Co4 Ni1 (001) in No. 71, 18.3 Å film
functional: PBEsol
computed electronic band gap: 0.00 eV

Hf1 La4 O10 Zr1 in No. 38, neutral Hf interstitial, 48-atom cell, from the pure elements
functional: HSE06
defect formation enthalpy ΔHf: 2.36 eV

Pb3 S1 Se4 Sn2 (100) in No. 139, 4.2 Å film
functional: r²SCAN
IP: 4.90 eV

HfPo in Fm-3m, (001) surface, 8.9 Å film
functional: r2SCAN+SOC
remark: doubtful
DOS near EF (about ±0.2 eV): 1.344 states/eV per atom

SbVO4 in P21/c
functional: PBEsol
remark: not the ground state
B0: 202 GPa

Co2 S6 Ta9 in No. 189, Fe at the Co position, 1 in 4
functional: r2SCAN+rVV10
DOS near EF (about ±0.4 eV): 0.491 states/eV per atom

O8 Pb1 Zr3 in No. 121, neutral Zr vacancy defect (8-fold site), 24-atom cell
functional: PBEsol
total spin moment ms of the cell: 4 Bohr magnetons
maximum atom-resolved spin moment: 0.531 Bohr magnetons

C1 Ge10 Si5 in No. 1, neutral Ge vacancy defect (site 10 of 10), 32-atom cell
functional: PBEsol
remark: doubtful: it relaxed to a cell whose proportions differ from the given one's by over 8%
DOS near EF (about ±0.4 eV): 0.149 states/eV per atom

P1 Pt2 Se15 Sn4 Ta2 in No. 6, middle pair
functional: rVV10
DOS near EF (about ±0.4 eV): 0.354 states/eV per atom
pairwise interaction energy ΔE_int (positive = repulsive): -0.171 eV

V2Ir9Zn in P4/mmm, Ti substituting for V, 1 in 8
functional: vdW-DF2
remark: doubtful: it includes the strain energy of another functional's geometry
energy of substitution: -0.94 eV

Co3 Cu1, (11-20)-cut slab, about 7 Å thick ({110} on the underlying cubic axes)
functional: WC
DOS near EF (about ±0.2 eV): 1.024 states/eV per atom
spin polarization near the Fermi level: -67.86 %
maximum atom-resolved spin moment: 1.845 Bohr magnetons

Sc3CoAu2 in P4/mmm, Zn substituting for Au, 25% Zn
functional: WC
DOS near EF (about ±0.4 eV): 0.739 states/eV per atom
spin polarization near the Fermi level: 1.85 %
maximum atom-resolved spin moment: 0.687 Bohr magnetons

MgTi in P4/nmm, Sn substituting for Mg, 1 in 18
functional: r²SCAN
energy of substitution: -0.59 eV

PdAg4Sn in C2/m, (010) surface, 4.3 Å film
functional: r2SCAN+SOC
work function: 4.27 eV

Se4 Ti1 Zr1 in No. 10
functional: optB86b-vdW
DOS near EF (about ±0.4 eV): 0.288 states/eV per atom

Al2 Rh1 Ta1 in No. 123, W at the Ta position, 1 in 8
functional: r²SCAN
DOS near EF (about ±0.4 eV): 0.326 states/eV per atom

Hf5CuZn4 in P4/mmm, neutral Zn vacancy (site 2 of 2), 40-atom cell, from the pure elements
functional: PET-OMat-S (machine-learned potential)
defect formation enthalpy ΔHf: 1.58 eV

Cr1 H6 K2 Na1 in No. 225
functional: AM05
maximum atom-resolved spin moment: 2.699 Bohr magnetons

Ag4 Au1 Pd1 in No. 12
functional: EAM (force field)
mean atomic volume: 16.4 Å³/atom

Co3 La3 Sb1 in No. 176
functional: PBEsol
net spin moment: 0.29 μB/atom

F6 Ni1 Rh1 (10-10) in No. 148, 5.7 Å film
functional: HSE12s
computed electronic band gap: 2.91 eV

Fe1 Nb5 in No. 12
functional: r2SCAN+rVV10
net spin moment: 0.09 μB/atom

Ba1 La2 Mn1 S5 in No. 140, Eu at the La position, 1 in 8
functional: PBEsol
remark: not the ground state
unit-cell parameter a: 7.871 angstrom
c: 13.48 angstrom
average bond length at the dopant site (8 nearest neighbors): 2.980 angstrom
volumetric strain based on volume per atom: -0.567 %

2H-niobium(IV) selenide, Te at the Se position, 1 in 16
functional: r2SCAN+D3(BJ)
remark: doubtful: the cells may differ in a second way, such as a distortion that only some of them made, so their differences needn't come from the stated change
DOS near EF (about ±0.4 eV): 0.645 states/eV per atom

Ba1 Cs2 I4 in No. 12
functional: PBEsol
mean atomic volume: 50.3 Å³/atom

Co3 Si1 (001) in No. 63, 5.5 Å film
functional: HSE06
remark: doubtful: the cells may be in different spin or electronic states, so their differences needn't come from the stated change
DOS near EF (about ±0.2 eV): 0.166 states/eV per atom
spin polarization near the Fermi level: 64.03 %
maximum atom-resolved spin moment: 1.807 Bohr magnetons

cubic Sc2O3 in Ia-3, W substituting for Sc (site 1 of 2), 1 in 16
functional: PBEsol
unit-cell parameter a: 9.788 angstrom
average bond length at the dopant site (6 nearest neighbors): 2.112 angstrom
volumetric strain based on volume per atom: 0.006 %

Al1 Nb1 Ni1 Ru1 (110) in No. 216, 4.3 Å film
functional: BLYP
DOS near EF (about ±0.2 eV): 1.141 states/eV per atom

Ni1 Pt1 Ti1 Zn1 in No. 119, Hf at the Ti position, 1 in 8
functional: MACE-MPA-0 (machine-learned potential)
energy of substitution: -0.12 eV

Ca3 Cu1 In3 Si2 (10-10) in No. 189, 6.2 Å film
functional: r²SCAN
average nearest-neighbor distance: 2.853 angstrom
film thickness t from the outermost nuclear positions: 5.312 angstrom
shortest nearest-neighbor distance: 2.741 angstrom

Sr2Mn2OSe2F2 in I4/mmm, As substituting for Se, 1 in 8
functional: SOGGA
remark: doubtful: it includes the strain energy of another functional's geometry
energy of substitution: 1.15 eV

Cu2 Hg1 O4 in No. 141, neutral H at an interstitial site, 28-atom cell, from the pure elements
functional: r²SCAN
defect formation enthalpy ΔHf: -0.89 eV